Calculated properties

crystal & space group & system & method & remark & result \\
\hline
post-titanite CaGe$_2$O$_5$ & - & point defect $\mathrm{Cu_{Ge}}$ (5-fold site), 1 out of 8 & PBEsol+U & - & net spin moment of the cell 1 μB; largest spin moment on one atom 0.633 μB \\
Al2TaNbO8 & C2 & neutral Ta-on-Al antisite (site 1 of 2), 24-atom cell & PBEsol+SOC & doubtful: the moment doesn't fit the electron count, so bands are partly filled on this k-mesh & net spin moment of the cell 1.089 μB; largest spin moment on one atom 0.539 μB; largest orbital moment on one atom, in size 0.025 μB \\
Ba$_3$O$_9$W$_2$ & R$\bar{3}$c & point defect $\mathrm{Sc_{Ba}}$, 1 out of 6 & r²SCAN & - & net spin moment of the cell 1 μB; largest spin moment on one atom 0.182 μB \\
orthorhombic BeN$_2$Si & - & point defect $\mathrm{W_{Si}}$, 1 out of 16 & GGA-PBEsol & - & net spin moment of the cell 2 μB \\
PbFCl-type FLaS & - & point defect $\mathrm{N_{S}}$, 1 out of 8 & LDA & - & net spin moment of the cell 1 μB; largest spin moment on one atom 0.947 μB \\
CoIO$_6$Rb & P312 & neutral point defect $\mathrm{H_{i}}$, 27-site supercell & HSE12s & - & net spin moment of the cell 2 μB; largest spin moment on one atom 1.228 μB \\
MgO$_3$V & Cmcm & point defect $\mathrm{Ni_{V}}$, 16.7% Ni doping & r²SCAN & - & net spin moment of the cell 7 μB \\
chalcopyrite P$_2$SiZn & - & point defect $\mathrm{Rh_{Zn}}$, 1 out of 8 & r²SCAN & doubtful & net spin moment of the cell 0.333 μB; largest spin moment on one atom 0.107 μB \\
B$_2$CaH$_{16}$N$_4$ & C2/m & point defect $\mathrm{Si_{B}}$, 1 out of 6 & r²SCAN+D3(BJ) & - & net spin moment of the cell 1 μB; largest spin moment on one atom 0.073 μB \\
OZn & F$\bar{4}$3m & point defect $\mathrm{Ni_{Zn}}$, 1 out of 27 & WC & - & net spin moment of the cell 2.074 μB; largest spin moment on one atom 1.501 μB \\
Mg2Zn3S2Te3 & Cm & neutral Zn vacancy (site 2 of 3), 30-atom cell & GGA-PBEsol & doubtful: the moment doesn't fit the electron count, so bands are partly filled on this k-mesh & net spin moment of the cell 0.725 μB; largest spin moment on one atom 0.080 μB \\
AsCu$_3$S$_4$ & P$\bar{4}$3m & point defect $\mathrm{Co_{Cu}}$, 1 out of 12 & GGA-PBEsol & doubtful & net spin moment of the cell 1.91 μB \\